Within PET-MAD-S 1.6 (machine-learned potential), Ba4SnH10 [I4/m] is found to have a shear modulus (Hill average) of 20.56 GPa, a Young's modulus (Hill average) of 49.54 GPa, an elastic constant C11 of 52.53 GPa, an elastic constant C12 of 14.44 GPa, an elastic constant C13 of 16.42 GPa and an elastic constant C33 of 52.14 GPa. BaAgSi6 [P4/mmm] was studied in PET-OMat-S (machine-learned potential), where its shear modulus (Hill average) equals 21.62 GPa, its Young's modulus (Hill average) equals 58.57 GPa, its elastic constant C11 equals 104.5 GPa, its elastic constant C12 equals 53.78 GPa, its elastic constant C13 equals 41.60 GPa and its elastic constant C33 equals 120.5 GPa. In3SnBi [P21/m] was studied in MACE-MPA-0 (machine-learned potential) (remark: doubtful: it relaxed to a cell whose proportions differ from the given one's by over 8%), where its shear modulus (Hill average) equals 6.16 GPa, its Young's modulus (Hill average) equals 17.47 GPa, its Poisson's ratio (Hill average) equals 0.417, its longitudinal speed of sound in a polycrystal equals 2.362 km/s, its transverse speed of sound in a polycrystal equals 0.891 km/s and its elastic Debye temperature equals 98.27 K. MnCu2TeO6 [R3] was studied in MACE-MPA-0 (machine-learned potential), where its shear modulus (Hill average) equals 19.34 GPa, its Young's modulus (Hill average) equals 55.59 GPa, its elastic constant C11 equals 196.5 GPa, its elastic constant C12 equals 150.6 GPa, its elastic constant C13 equals 105.4 GPa and its elastic constant C33 equals 208.4 GPa. Within SevenNet-0 (machine-learned potential), Ti3CrC4 [R-3m] is found to have a shear modulus (Hill average) of 137.3 GPa, a Young's modulus (Hill average) of 354.9 GPa, an elastic constant C11 of 454.2 GPa, an elastic constant C12 of 183.4 GPa, an elastic constant C13 of 215.3 GPa and an elastic constant C33 of 430.2 GPa. Ti2Sn [P63/mmc] was studied in hybrid DFT (HSE06), where its shear modulus (Hill average) equals 73.47 GPa, its Young's modulus (Hill average) equals 185.2 GPa, its elastic constant C11 equals 240.8 GPa, its elastic constant C12 equals 105.7 GPa, its elastic constant C13 equals 47.19 GPa and its elastic constant C33 equals 279.7 GPa. Within PET-OMat-S (machine-learned potential), CoCuAl [F-43m] is found to have a shear modulus (Hill average) of 3.76 GPa, a Young's modulus (Hill average) of 11.15 GPa, an elastic constant C11 of 121.4 GPa, an elastic constant C12 of 119.5 GPa, an elastic constant C44 of 8.55 GPa and a Poisson's ratio (Hill average) of 0.484. RhPt6Ag3 [P3m1] was studied in MACE-MPA-0 (machine-learned potential), where its shear modulus (Hill average) equals 44.85 GPa, its Young's modulus (Hill average) equals 124.0 GPa, its elastic constant C11 equals 283.5 GPa, its elastic constant C12 equals 155.8 GPa, its elastic constant C13 equals 115.1 GPa and its elastic constant C33 equals 252.7 GPa. Within rev-vdW-DF2, ThOI2 [R3m] is found to have a shear modulus (Hill average) of 19.36 GPa, a Young's modulus (Hill average) of 50.07 GPa, an elastic constant C11 of 135.9 GPa, an elastic constant C12 of 64.15 GPa and an elastic constant C13 of 8.24 GPa. CsAuHgSe2 [Cmme] (on the lattice of CsAuHgS2) was studied in DFT-PBEsol, where its shear modulus (Hill average) equals 8.64 GPa, its Young's modulus (Hill average) equals 23.65 GPa, its Poisson's ratio (Hill average) equals 0.368, its longitudinal speed of sound in a polycrystal equals 2.260 km/s and its transverse speed of sound in a polycrystal equals 1.033 km/s. CaPbHgO2Cl2 [Cm] was studied in DFT-PBEsol, where its shear modulus (Hill average) equals 17.47 GPa, its Young's modulus (Hill average) equals 46.66 GPa, its Poisson's ratio (Hill average) equals 0.335, its longitudinal speed of sound in a polycrystal equals 3.313 km/s and its transverse speed of sound in a polycrystal equals 1.649 km/s. TaIr3Al2 [P4/mmm] (at 5 GPa) was studied in PET-MAD-S 1.6 (machine-learned potential), where its shear modulus (Hill average) equals 132.5 GPa, its Young's modulus (Hill average) equals 335.9 GPa, its elastic constant C11 equals 438.0 GPa, its elastic constant C12 equals 119.4 GPa, its elastic constant C13 equals 167.4 GPa and its elastic constant C33 equals 378.9 GPa. Within MACE-MPA-0 (machine-learned potential), FePt3 [R-3m] is found to have a shear modulus (Hill average) of 75.56 GPa, a Young's modulus (Hill average) of 205.7 GPa, an elastic constant C11 of 374.1 GPa, an elastic constant C12 of 199.2 GPa, an elastic constant C13 of 168.8 GPa and an elastic constant C33 of 397.3 GPa. Within SevenNet-l3i5 (machine-learned potential), SrCu2GeSe4 [I-42m] is found to have a shear modulus (Hill average) of 10.40 GPa, a Young's modulus (Hill average) of 28.74 GPa, an elastic constant C11 of 77.63 GPa, an elastic constant C12 of 54.97 GPa, an elastic constant C13 of 38.78 GPa and an elastic constant C33 of 32.36 GPa. CoCu6Al7 [P2/m] was studied in DFT-PBEsol (remark: doubtful), where its shear modulus (Hill average) equals 50.54 GPa, its Young's modulus (Hill average) equals 135.3 GPa, its Poisson's ratio (Hill average) equals 0.338, its longitudinal speed of sound in a polycrystal equals 5.910 km/s, its transverse speed of sound in a polycrystal equals 2.923 km/s and its elastic Debye temperature equals 419.6 K. Within DFT (r2SCAN), Ag7Cd [Fm-3m] (on the lattice of Ag7In) (remark: doubtful) is found to have a shear modulus (Hill average) of 17.19 GPa, a Young's modulus (Hill average) of 48.58 GPa, an elastic constant C11 of 103.7 GPa, an elastic constant C44 of 28.93 GPa, a Poisson's ratio (Hill average) of 0.413 and a longitudinal speed of sound in a polycrystal of 3.389 km/s.